DFT results

We ran r²SCAN+rVV10 on a (001)-oriented surface of AsTeI in P2_1/m and found that its χ (same functional as the slab calculation) is 4.56 eV and its IP from the functional used for the slab is 5.58 eV.